DFT results

Compound; Symmetry; Theory; ρ [g cm⁻³]; Mean nearest-neighbor separation [angstrom]; Unit-cell edge length a [angstrom]; Lattice parameter c [angstrom]; Average distance from the Ba site to its 2 nearest neighbors [angstrom]
Ba3Zr3In2N2; P-4m2; DFT (PBEsol); 6.466; 2.579; 4.870; 10.21; 2.694